{"formula": "rhombohedral TiSeS", "sg": "R3m", "case": "2 + 2 superlattice", "xc": "r2SCAN+rVV10", "density ρ [g/cm^3]": 4.208, "⟨dNN⟩ [angstrom]": 2.486, "lattice parameter a [angstrom]": 3.472, "unit-cell edge length c [angstrom]": 36.03, "average distance between Se and its 3 nearest neighbours [angstrom]": 2.537, "average distance between S and its 3 nearest neighbours [angstrom]": 2.436}
{"formula": "cubic AlNiCoTa", "sg": "F-43m", "case": "1 + 1 superlattice", "xc": "PBEsol+SOC", "mean density of states in a window of roughly ±0.4 eV centred on EF [states/eV per atom]": 0.877}